Computed values

With r²SCAN, we obtain for Ta (Im-3m) ([111] tensile test under a steady hydrostatic tensile preload of 2 GPa, otherwise free to deform, stress and strain zeroed after preloading) (remark: the structure may change to another form before the highest stress; past the first instability in r2SCAN) a distance between the Ta-Ta neighbours that the load stretches most (at 20% tensile strain) of 3.444 Å, a distance between the Ta-Ta neighbours that the load stretches most (at 22.5% tensile strain) of 3.516 Å, a distance between the Ta-Ta neighbours that the load stretches most (at 25% tensile strain) of 3.588 Å, a distance between the Ta-Ta neighbours that the load stretches most (at 27.5% tensile strain) of 3.659 Å, a distance between the Ta-Ta neighbours that the load stretches most (at 30% tensile strain) of 3.731 Å and a distance between the Ta-Ta neighbours that the load stretches most (at 32.5% tensile strain) of 3.803 Å.